Computed values

reaction SiCl2SiCl3* → SiCl3* + SiCl2* on Si-terminated tetragonal MoSi2(112) precovered with 7.3 N per nm², 1.24 nm² cell; optB88-vdW//rev-vdW-DF2 (remark: the same calculation in rev-vdW-DF2 missed its lab check on clean surfaces' barriers; the surface itself rearranges; the layer rearranges into a lower form than its reference; the layer has a lower arrangement that the search missed; may include a further rebuilding of the surface; a lower path, on which other bonds change too, may exist); reverse Ea relative to isolated adsorbed products: 1.53 eV
the reaction Ti(cyclo[CCHCHCHCH])* → Ti* + cyclo[CCHCHCHCH]* on Si-terminated C54-TiSi2(111) precovered with 2.2 Ti(Cp) per nm², 1.82 nm² cell; RPBE//rev-vdW-DF2 (remark: the program warned about an electronic state; only an estimate, as no saddle converged); reverse Ea relative to isolated adsorbed products: 0.42 eV
reaction H2* → 2 H* on Al-terminated RuAl(100) precovered with 7.4 Al per nm², 1.07 nm² cell; r2SCAN+rVV10//rev-vdW-DF2 (remark: the same calculation in rev-vdW-DF2 missed its lab check on clean surfaces' barriers); reverse Ea relative to isolated adsorbed products: 0.68 eV; ETS − E(gas-phase reactant): 0.70 eV; ΔETS relative to the clean surface (gas-phase reference for both): -0.10 eV
CH3OH* → CH2OH* + H* on Mo(110) precovered with 7.1 F/nm², 1.12 nm² cell; RPBE//rev-vdW-DF2 (remark: the layer rearranges into a higher form than its reference, and a lower one may exist; the barrier may be too high, as the path starts above the reactants' lowest state); reverse Ea relative to isolated adsorbed products: 0.67 eV